Calculations on Cu4Ge2TeSSe4 (Cm, #8) (superlattice period 1 + 1) with HSEsol yield a calculated energy band gap of 0.73 eV.
With DFT (r2SCAN), we obtain for Pd2YSiP (I4mm, #107) a calculated energy band gap of 0.00 eV.
Calculations on a sheet of GeP (two layers, parallel, P over a deeper P) with HLE17 yield a calculated energy band gap of 1.20 eV.
With hybrid DFT (HSE06), we obtain for intermetallic Fe6AlGa (Pmmn, #59) (superlattice period 2 + 2) a calculated energy band gap of 0.00 eV.
With r2SCAN-L, we obtain for intermetallic Mg4NiPdAl2 (P-6m2, #187) (superlattice period 3 + 3) a calculated energy band gap of 0.00 eV.
Calculations on ZrNiGe (Pnma) with MS-B86bl yield a calculated energy band gap of 0.00 eV.
With DFT (LDA), we obtain for Hf4Ir3Rh3 (Cmmm) (1 + 1 superlattice) a calculated energy band gap of 0.00 eV.
With SOGGA, we obtain for cobalt nitride (Co8N) (Fm-3m, #225) a calculated energy band gap of 0.00 eV.
Calculations on a 2D form of LuOBr (parallel-stacked bilayer, Br on top of O) with r2SCAN+D3(BJ) yield a calculated energy band gap of 4.23 eV.
Calculations on VMoGe4 (Cmmm) (1 + 1 superlattice) with DFT-PBEsol yield a calculated energy band gap of 0.00 eV.
Calculations on intermetallic TiFeIrAl (F-43m, #216) with vdW-DF-cx yield a calculated energy band gap of 0.22 eV.
Calculations on Ta6AlGa (C2/m) (2 + 2 superlattice) with DFT (r2SCAN) yield a calculated energy band gap of 0.00 eV.
With HSE12s, we obtain for In2SeS (P4/nmm, #129) (superlattice period 4 + 4) a calculated energy band gap of 0.00 eV.
With CAM-B3LYP, we obtain for lanthanum yttrium tantalum oxide (LaYTa2O8) (P2, #3) (superlattice period 1 + 1) a calculated energy band gap of 8.83 eV.
Calculations on Hf2CTe (R3m, #160) with MVS yield a calculated energy band gap of 0.00 eV.
With vdW-DF2, we obtain for palladium copper antimonide (Pd3Cu2Sb) (Cmmm, #65) a calculated energy band gap of 0.00 eV.